Calculated properties

With r2SCAN meta-GGA, we obtain for MnN (space group Cccm) a formation energy of -0.40 eV per atom.